DFT results

formula; symmetry; method; formation enthalpy [eV atom⁻¹]
Sr2Rh4InGa3; P-4m2, #115; r2SCAN; -0.68
SrNi5; P6/mmm, #191; r2SCAN; 0.02
Sr2AgAu3In4; P-4m2; r2SCAN; -0.56
CeAgBr6; P-1, #2; r2SCAN+rVV10; -1.16
VO(SO4)·H2O; P212121, #19; r2SCAN+U; -1.69
LiPbVO5; C2/c; r2SCAN; -1.92
MgRhPdSb; F-43m, #216; r2SCAN; -0.52
YZr4Rh5; P4/mmm, #123; r2SCAN; -0.83
ZrPdPtAl; F-43m, #216; r2SCAN; -0.98
Cs2Li2CoO4; P-1, #2; r2SCAN+U; -1.61
Rb3Ce2TbS6; C2/m; r2SCAN+rVV10; -2.14
C6H9ClCuN2O4; P-1, #2; r2SCAN+rVV10; -0.51
Fr2YAgI6; Fm-3m, #225; r2SCAN+rVV10; -1.42
SrMg2CuAu4; R-3m; r2SCAN; -0.51
EuCo2Ga8; Pbam, #55; r2SCAN; -0.34
NbMo6; R-3m, #166; r2SCAN; -0.05
CrFe7; Fm-3m, #225; r2SCAN; 0.16
LiAgPtCl6; P-31c; r2SCAN; -0.98
HfTi4Nb2; R-3m, #166; r2SCAN; 0.07
Fe7Ni2; P-3m1, #164; r2SCAN; -0.04
RbPaPuO6; Imma, #74; r2SCAN; -2.99
ReF5; C2/c, #15; r2SCAN+rVV10; -2.31
LiLa2PdO6; P21/c, #14; r2SCAN; -2.38
Hf4MnIn3; P4/mmm, #123; r2SCAN; -0.21